First-principles data

Q: What does HSE06 with spin–orbit coupling give for n-type conduction in BaAs2P [C2/m]?
A: The highest power factor normalised by the relaxation time at 300 K is 6.1 ×10¹⁰ W/(m K² s), the highest power factor normalised by the relaxation time at 600 K is 19 ×10¹⁰ W/(m K² s) and the highest power factor normalised by the relaxation time at 900 K is 38 ×10¹⁰ W/(m K² s).

Q: What does HSE06 with spin–orbit coupling give for n-type conduction in Li4Sr3Sb4 [Immm]?
A: The highest power factor normalised by the relaxation time at 300 K is 3.6 ×10¹⁰ W/(m K² s), the highest power factor normalised by the relaxation time at 600 K is 9.9 ×10¹⁰ W/(m K² s) and the highest power factor normalised by the relaxation time at 900 K is 15 ×10¹⁰ W/(m K² s).

Q: What does r2SCAN with spin–orbit coupling give for holes in Cs2HfI6 [Fm-3m]?
A: The highest power factor normalised by the relaxation time at 300 K is 19 ×10¹⁰ W/(m K² s), the highest power factor normalised by the relaxation time at 600 K is 45 ×10¹⁰ W/(m K² s) and the highest power factor normalised by the relaxation time at 900 K is 57 ×10¹⁰ W/(m K² s).

Q: What does HSE06 with spin–orbit coupling give for holes in LiAlP2S6 [C2/c]?
A: The highest power factor normalised by the relaxation time at 300 K is 10 ×10¹⁰ W/(m K² s), the highest power factor normalised by the relaxation time at 600 K is 19 ×10¹⁰ W/(m K² s) and the highest power factor normalised by the relaxation time at 900 K is 25 ×10¹⁰ W/(m K² s).

Task: estimate the HSE result for holes in CeHf7O16 [P-1].
Answer: highest power factor normalised by the relaxation time at 300 K 11 ×10¹⁰ W/(m K² s), highest power factor normalised by the relaxation time at 600 K 12 ×10¹⁰ W/(m K² s) and highest power factor normalised by the relaxation time at 900 K 12 ×10¹⁰ W/(m K² s)

Q: What does r2SCAN with spin–orbit coupling give for holes in BaBi2O6 [P-31m]?
A: The highest power factor normalised by the relaxation time at 300 K is 28 ×10¹⁰ W/(m K² s), the highest power factor normalised by the relaxation time at 600 K is 31 ×10¹⁰ W/(m K² s) and the highest power factor normalised by the relaxation time at 900 K is 30 ×10¹⁰ W/(m K² s).

Task: estimate the r2SCAN with spin–orbit coupling result for holes in Al2O3 (aluminum(III) oxide) [C2/m].
Answer: highest power factor normalised by the relaxation time at 300 K 12 ×10¹⁰ W/(m K² s), highest power factor normalised by the relaxation time at 600 K 22 ×10¹⁰ W/(m K² s) and highest power factor normalised by the relaxation time at 900 K 28 ×10¹⁰ W/(m K² s)

Q: What does HSE06 with spin–orbit coupling give for electrons in AgAs2 [P21/c]?
A: The highest power factor normalised by the relaxation time at 300 K with a Seebeck coefficient of magnitude no less than 100 microvolts per K is 20 ×10¹⁰ W/(m K² s).

Task: estimate the HSE06 with spin–orbit coupling result for n-type conduction in CaAg2O4 [I41/a].
Answer: highest power factor normalised by the relaxation time at 300 K 5.7 ×10¹⁰ W/(m K² s), highest power factor normalised by the relaxation time at 600 K 14 ×10¹⁰ W/(m K² s) and highest power factor normalised by the relaxation time at 900 K 21 ×10¹⁰ W/(m K² s)

Task: estimate the r2SCAN with spin–orbit coupling result for n-type conduction in Ge2SeS [Pmc21].
Answer: highest power factor normalised by the relaxation time at 300 K 25 ×10¹⁰ W/(m K² s), highest power factor normalised by the relaxation time at 600 K 60 ×10¹⁰ W/(m K² s) and highest power factor normalised by the relaxation time at 900 K 95 ×10¹⁰ W/(m K² s)

Task: estimate the r2SCAN with spin–orbit coupling result for n-type conduction in Cd2Si2As3P [C2].
Answer: highest power factor normalised by the relaxation time at 300 K 16 ×10¹⁰ W/(m K² s), highest power factor normalised by the relaxation time at 600 K 51 ×10¹⁰ W/(m K² s) and highest power factor normalised by the relaxation time at 900 K 88 ×10¹⁰ W/(m K² s)

Q: What does r2SCAN with spin–orbit coupling give for n-type conduction in loellingite iron diarsenide (remark: The undoped crystal's own electrons and holes change the coefficient by 10 μV/K or more up to 10¹⁹ per cm³ at 600 K and up to 10²⁰ at 900 K, and the second set's often at heavier doping and lower temperature too. Those values hang on the gap, and on giving electrons and holes the same relaxation time. r2SCAN usually makes a gap too narrow. HSE06 gives these bands a gap of 1.29 eV)?
A: The highest power factor normalised by the relaxation time at 300 K is 12 ×10¹⁰ W/(m K² s), the highest power factor normalised by the relaxation time at 600 K is 34 ×10¹⁰ W/(m K² s) and the highest power factor normalised by the relaxation time at 900 K is 58 ×10¹⁰ W/(m K² s).

Task: estimate the HSE06 with spin–orbit coupling result for n-type conduction in Sb4O5Br2 [P21/c].
Answer: highest power factor normalised by the relaxation time at 300 K with a Seebeck coefficient of magnitude no less than 100 microvolts per K 4.4 ×10¹⁰ W/(m K² s) and highest power factor normalised by the relaxation time at 600 K with a Seebeck coefficient of magnitude no less than 100 microvolts per K 17 ×10¹⁰ W/(m K² s)

Q: What does HSE06 with spin–orbit coupling give for n-type conduction in Pt(SO4)2 (platinic sulfate) [C2/m]?
A: The highest power factor normalised by the relaxation time at 300 K is 6.6 ×10¹⁰ W/(m K² s), the highest power factor normalised by the relaxation time at 600 K is 10 ×10¹⁰ W/(m K² s) and the highest power factor normalised by the relaxation time at 900 K is 11 ×10¹⁰ W/(m K² s).

Q: What does HSE06 with spin–orbit coupling give for electrons in Ag2HgSiTe2Se2 [C2]?
A: The highest power factor normalised by the relaxation time at 300 K is 4.7 ×10¹⁰ W/(m K² s), the highest power factor normalised by the relaxation time at 600 K is 16 ×10¹⁰ W/(m K² s) and the highest power factor normalised by the relaxation time at 900 K is 29 ×10¹⁰ W/(m K² s).

Task: estimate the HSE06 with spin–orbit coupling result for holes in HgBeTe2 [Cm].
Answer: highest power factor normalised by the relaxation time at 300 K 4.7 ×10¹⁰ W/(m K² s), highest power factor normalised by the relaxation time at 600 K 15 ×10¹⁰ W/(m K² s) and highest power factor normalised by the relaxation time at 900 K 27 ×10¹⁰ W/(m K² s)

Q: What does r2SCAN with spin–orbit coupling give for electrons in Pt4SeS3 [P-4m2] (remark: The undoped crystal's own electrons and holes change the coefficient by 10 μV/K or more up to 10¹⁸ per cm³ at 600 K and up to 10¹⁹ at 900 K, and the second set's often at heavier doping and lower temperature too. Those values hang on the gap, and on giving electrons and holes the same relaxation time. r2SCAN usually makes a gap too narrow. HSE06 gives these bands a gap of 1.44 eV)?
A: The highest power factor normalised by the relaxation time at 300 K with a Seebeck coefficient of magnitude no less than 100 microvolts per K is 4.7 ×10¹⁰ W/(m K² s) and the highest power factor normalised by the relaxation time at 600 K with a Seebeck coefficient of magnitude no less than 100 microvolts per K is 28 ×10¹⁰ W/(m K² s).

Q: What does HSE06 with spin–orbit coupling give for holes in MgZn3S4 [I-42m]?
A: The highest power factor normalised by the relaxation time at 300 K is 17 ×10¹⁰ W/(m K² s), the highest power factor normalised by the relaxation time at 600 K is 52 ×10¹⁰ W/(m K² s) and the highest power factor normalised by the relaxation time at 900 K is 87 ×10¹⁰ W/(m K² s).

Q: What does r2SCAN with spin–orbit coupling give for n-type conduction in MgZrN2 [I41/amd] (remark: The undoped crystal's own electrons and holes change the coefficient by 10 μV/K or more up to 10¹⁸ per cm³ at 900 K, and the second set's often at heavier doping and lower temperature too. Those values hang on the gap, and on giving electrons and holes the same relaxation time. r2SCAN usually makes a gap too narrow. HSE06 gives these bands a gap of 1.57 eV)?
A: The highest power factor normalised by the relaxation time at 300 K is 3.5 ×10¹⁰ W/(m K² s), the highest power factor normalised by the relaxation time at 600 K is 9.6 ×10¹⁰ W/(m K² s) and the highest power factor normalised by the relaxation time at 900 K is 17 ×10¹⁰ W/(m K² s).

Q: What does HSE06 with spin–orbit coupling give for holes in 2H-copper aluminum dioxide [P63/mmc]?
A: The highest power factor normalised by the relaxation time at 300 K is 50 ×10¹⁰ W/(m K² s), the highest power factor normalised by the relaxation time at 600 K is 90 ×10¹⁰ W/(m K² s) and the highest power factor normalised by the relaxation time at 900 K is 110 ×10¹⁰ W/(m K² s).

Q: What does r2SCAN with spin–orbit coupling give for n-type conduction in HgCd2Se3 [Cc] (remark: The undoped crystal's own electrons and holes change the coefficient by 10 μV/K or more up to 10¹⁸ per cm³ at 900 K, and the second set's often at heavier doping and lower temperature too. Those values hang on the gap, and on giving electrons and holes the same relaxation time. r2SCAN usually makes a gap too narrow. HSE06 gives these bands a gap of 0.81 eV)?
A: The highest power factor normalised by the relaxation time at 300 K is 0.82 ×10¹⁰ W/(m K² s), the highest power factor normalised by the relaxation time at 600 K is 2.3 ×10¹⁰ W/(m K² s) and the highest power factor normalised by the relaxation time at 900 K is 4.5 ×10¹⁰ W/(m K² s).

Q: What does r2SCAN with spin–orbit coupling give for holes in Ag3HfF7 [Cm] (remark: The holes are so heavy that they may hop rather than move in bands, which the calculation assumes)?
A: The highest power factor normalised by the relaxation time at 300 K is 7.3 ×10¹⁰ W/(m K² s), the highest power factor normalised by the relaxation time at 600 K is 6.1 ×10¹⁰ W/(m K² s) and the highest power factor normalised by the relaxation time at 900 K is 5.1 ×10¹⁰ W/(m K² s).

Task: estimate the r2SCAN with spin–orbit coupling result for holes in Cu2Ga2Se3S [C2] (remark: The undoped crystal's own electrons and holes change the coefficient by 10 μV/K or more up to 10¹⁸ per cm³ at 900 K, and the second set's often at heavier doping and lower temperature too. Those values hang on the gap, and on giving electrons and holes the same relaxation time. r2SCAN usually makes a gap too narrow. HSE06 gives these bands a gap of 1.51 eV).
Answer: highest power factor normalised by the relaxation time at 300 K 13 ×10¹⁰ W/(m K² s), highest power factor normalised by the relaxation time at 600 K 40 ×10¹⁰ W/(m K² s) and highest power factor normalised by the relaxation time at 900 K 63 ×10¹⁰ W/(m K² s)

Q: What does r2SCAN with spin–orbit coupling give for holes in Sr4SnTe5 [I4/mmm] (remark: The undoped crystal's own electrons and holes change the coefficient by 10 μV/K or more up to 10¹⁸ per cm³ at 900 K, and the second set's often at heavier doping and lower temperature too. Those values hang on the gap, and on giving electrons and holes the same relaxation time. r2SCAN usually makes a gap too narrow. HSE06 gives these bands a gap of 1.08 eV)?
A: The highest power factor normalised by the relaxation time at 300 K is 22 ×10¹⁰ W/(m K² s), the highest power factor normalised by the relaxation time at 600 K is 34 ×10¹⁰ W/(m K² s) and the highest power factor normalised by the relaxation time at 900 K is 43 ×10¹⁰ W/(m K² s).

Task: estimate the r2SCAN with spin–orbit coupling result for holes in HfSeS [P3m1] (remark: The undoped crystal's own electrons and holes change the coefficient by 10 μV/K or more up to 10¹⁸ per cm³ at 900 K, and the second set's often at heavier doping and lower temperature too. Those values hang on the gap, and on giving electrons and holes the same relaxation time. r2SCAN usually makes a gap too narrow. HSE06 gives these bands a gap of 1.28 eV).
Answer: highest power factor normalised by the relaxation time at 300 K with a Seebeck coefficient of magnitude no less than 100 microvolts per K 6.7 ×10¹⁰ W/(m K² s)

Q: What does r2SCAN with spin–orbit coupling give for electrons in CuGaTe2 [R3m] (remark: The undoped crystal's own electrons and holes change the coefficient by 10 μV/K or more up to 10²⁰ per cm³ at 300 K, up to 10²⁰ at 600 K and up to 10²¹ at 900 K, and the second set's often at heavier doping and lower temperature too. Those values hang on the overlap, and on giving electrons and holes the same relaxation time. r2SCAN can close a real gap. HSE06 gives these bands no gap)?
A: The highest power factor normalised by the relaxation time at 300 K is 10 ×10¹⁰ W/(m K² s), the highest power factor normalised by the relaxation time at 600 K is 29 ×10¹⁰ W/(m K² s) and the highest power factor normalised by the relaxation time at 900 K is 48 ×10¹⁰ W/(m K² s).

Task: estimate the HSE06 with spin–orbit coupling result for holes in Cd2TeSe [I-42d].
Answer: highest power factor normalised by the relaxation time at 300 K 6.1 ×10¹⁰ W/(m K² s), highest power factor normalised by the relaxation time at 600 K 18 ×10¹⁰ W/(m K² s) and highest power factor normalised by the relaxation time at 900 K 33 ×10¹⁰ W/(m K² s)

Q: What does r2SCAN with spin–orbit coupling give for n-type conduction in ZrBr (zirconium(I) bromide) [R-3m] (remark: The undoped crystal's own electrons and holes change the coefficient by 10 μV/K or more up to 10²¹ per cm³ at 300 K, up to 10²¹ at 600 K and up to 10²¹ at 900 K, and the second set's often at heavier doping and lower temperature too. Those values, of which some even have their sign reversed, hang on the gap, and on giving electrons and holes the same relaxation time. r2SCAN usually makes a gap too narrow. HSE06 gives these bands a gap of 0.14 eV)?
A: The highest power factor normalised by the relaxation time at 300 K is 30 ×10¹⁰ W/(m K² s), the highest power factor normalised by the relaxation time at 600 K is 38 ×10¹⁰ W/(m K² s) and the highest power factor normalised by the relaxation time at 900 K is 34 ×10¹⁰ W/(m K² s).

Q: What does r2SCAN with spin–orbit coupling give for holes in orthorhombic zinc tantalate?
A: The highest power factor normalised by the relaxation time at 300 K is 9.3 ×10¹⁰ W/(m K² s), the highest power factor normalised by the relaxation time at 600 K is 15 ×10¹⁰ W/(m K² s) and the highest power factor normalised by the relaxation time at 900 K is 16 ×10¹⁰ W/(m K² s).

Q: What does HSE06 with spin–orbit coupling give for holes in ceria (CeO2) [Fm-3m]?
A: The highest power factor normalised by the relaxation time at 300 K is 60 ×10¹⁰ W/(m K² s), the highest power factor normalised by the relaxation time at 600 K is 120 ×10¹⁰ W/(m K² s) and the highest power factor normalised by the relaxation time at 900 K is 150 ×10¹⁰ W/(m K² s).

Task: estimate the r2SCAN with spin–orbit coupling result for n-type conduction in BaMgH4 [Cmcm].
Answer: highest power factor normalised by the relaxation time at 300 K with a Seebeck coefficient of magnitude no less than 100 microvolts per K 8.5 ×10¹⁰ W/(m K² s)

Q: What does r2SCAN with spin–orbit coupling give for n-type conduction in CaHgO2 [R-3m]?
A: The highest power factor normalised by the relaxation time at 300 K is 24 ×10¹⁰ W/(m K² s), the highest power factor normalised by the relaxation time at 600 K is 57 ×10¹⁰ W/(m K² s) and the highest power factor normalised by the relaxation time at 900 K is 84 ×10¹⁰ W/(m K² s).